Q: What does HSE06 give for the (110) facet of silver cadmium aluminum sulfide (AgCd2AlS4) in #121 (outermost layer S, subsurface 2 Cd, from the bulk band edges)?
A: The electron affinity is 4.24 eV.

Q: What does r2SCAN give for the (010) facet of Rb2LiLa(BO3)2 in #14 (outermost layer 2 O, subsurface B, from the bulk band edges)?
A: The electron affinity is 0.80 eV.

Task: estimate the r2SCAN result for the (110) facet of PdSeO4 in #15 (outermost layer half a plane of Pd, subsurface 2 O, from the bulk band edges).
Answer: electron affinity 5.34 eV

Q: What does r2SCAN+rVV10 give for the (001) facet of chalcopyrite ZnGeSb2 (outermost layer half a plane of Sb, subsurface ZnGe, from the bulk band edges)?
A: The electron affinity is 4.42 eV.

Q: What does r2SCAN+U give for the (110) facet of Fe(BF4)F in #15 (outermost layer F, subsurface BF, from the bulk band edges)?
A: The electron affinity is 3.71 eV.

Q: What does HSE06 give for the (001) facet of ordered MgTe0.5S0.5 in #122 (outermost layer half a plane of Mg, subsurface TeS, from the bulk band edges)?
A: The electron affinity is 3.34 eV.

Q: What does HSE06 give for the (21-34) facet of ordered Sr0.5Ca0.5Te in #166 (outermost layer SrCaTe2, subsurface SrCaTe2, from the bulk band edges)?
A: The electron affinity is 2.54 eV.

Q: What does r2SCAN+U give for the (11-1) facet of SrV(AsO4)2 in #12 (outermost layer O, subsurface Sr, from the bulk band edges)?
A: The electron affinity is 4.41 eV.

Q: What does r2SCAN+U give for the (001) surface of MgCr2O4 in Cmcm (ending in O over Cr, from the bulk band edges)?
A: The electron affinity is 2.96 eV.

Task: estimate the HSE06 result for the (101) facet of ordered Cd0.5Zn0.5Se in #122 (outermost layer half a plane of Se, subsurface Zn, from the bulk band edges).
Answer: electron affinity 4.92 eV

Task: estimate the r2SCAN result for the (011) facet of lanthanum yttrium oxide (LaYO3) in #73 (outermost layer O, subsurface Y, from the bulk band edges).
Answer: electron affinity 0.53 eV

Task: estimate the r2SCAN result for the (010) facet of K2SrCu(NO2)6 in #69 (outermost layer 2 O, subsurface SrCuN4O4, from the bulk band edges).
Answer: electron affinity 4.62 eV

Task: estimate the HSE06 result for the (110) surface of BeAs2 in C2/c (ending in 2 As over BeAs, from the bulk band edges).
Answer: electron affinity 4.53 eV

Q: What does HSE06 give for the (100) facet of C2H3KS3 in #14 (outermost layer H, subsurface 2 H, C and 2 S, from the bulk band edges)?
A: The electron affinity is 2.16 eV.

Q: What does r2SCAN give for the (001) facet of rubidium chromium oxide (Rb2CrO4) in #62 (outermost layer Rb, subsurface 2 O, from the bulk band edges)?
A: The electron affinity is 2.21 eV.

Q: What does r2SCAN give for the (001) facet of copper aluminum sulfide (CuAlS2) in #115 (outermost layer half a plane of Cu, subsurface S, from the bulk band edges)?
A: The electron affinity is 2.81 eV.

Task: estimate the r2SCAN result for the (001) facet of melilite-type Na2ZnV2O7 (outermost layer 2 Na, subsurface 2 O, from the bulk band edges).
Answer: electron affinity 2.10 eV

Q: What does r2SCAN+U+rVV10 give for the (114) facet of K4W2OCl10 in #139 (outermost layer 2 Cl (out of OCl4), subsurface Cl, WCl2, 4 K, WCl2, Cl and OCl4, from the bulk band edges)?
A: The electron affinity is 4.53 eV.

Task: estimate the HSE06 result for the (011) facet of barium yttrium silver oxide (BaYAgO3) in #11 (outermost layer Ba, subsurface O and AgO, from the bulk band edges).
Answer: electron affinity 0.49 eV

Q: What does HSE06 give for the (11-1) facet of magnesium zirconium oxide (Mg2ZrO4) in #12 (outermost layer O, subsurface O and Mg, from the bulk band edges)?
A: The electron affinity is 1.49 eV.

Q: What does HSE06 give for the (001) surface of Mg2TiO4 in P4122 (ending in half a plane of Mg over O, from the bulk band edges)?
A: The electron affinity is 2.03 eV.

Q: What does HSE06 give for the (02-21) facet of barium calcium palladium oxide (Ba3CaPdO6) in #167 (outermost layer O, subsurface BaCa, from the bulk band edges)?
A: The electron affinity is 1.65 eV.

Task: estimate the r2SCAN+U result for the (001) facet of SrCo2(AsO4)2 in #2 (outermost layer Sr, subsurface 2 O, from the bulk band edges).
Answer: electron affinity 1.77 eV

Task: estimate the HSE06 result for the (010) facet of Mg3Te2Se in #9 (outermost layer Mg, subsurface Te, from the bulk band edges).
Answer: electron affinity 3.23 eV

Task: estimate the r2SCAN result for the (311) facet of half-Heusler ErPtSb (outermost layer Er, subsurface Sb, from the bulk band edges) (remark: 4f levels left out).
Answer: electron affinity 2.52 eV

In experiments on CuI (F-43m), the electron affinity is 3 eV.
Task: estimate the r2SCAN+rVV10 result for the (10-10) facet of β-CuI in #186 (outermost layer CuI, subsurface CuI, from the bulk band edges).
Answer: electron affinity 3.10 eV

Task: estimate the r2SCAN+U result for the (10-14) facet of indium chromium fluoride (InCrF6) in #148 (outermost layer F, subsurface F and InCrF2, from the bulk band edges).
Answer: electron affinity 5.51 eV

Task: estimate the HSE06 result for the (100) surface of Bi2Se3 in P21/m (ending in Se over BiSe, from the bulk band edges).
Answer: electron affinity 4.44 eV

Task: estimate the r2SCAN result for the (001) facet of intermetallic FeAl3 in #136 (outermost layer Al, subsurface FeAl, from the bulk band edges).
Answer: electron affinity 3.47 eV

Task: estimate the r2SCAN+rVV10 result for the (10-1) facet of SbAs3Se6 in #11 (outermost layer Se, subsurface As, Se and As, from the bulk band edges).
Answer: electron affinity 4.54 eV

Task: estimate the r2SCAN+U result for the (001) facet of SrZnNi(PO4)2 in #2 (outermost layer Sr, subsurface O, from the bulk band edges).
Answer: electron affinity 1.09 eV

Task: estimate the r2SCAN result for the (010) facet of LuWO4Cl in #2 (outermost layer Cl, subsurface O, from the bulk band edges).
Answer: electron affinity 4.60 eV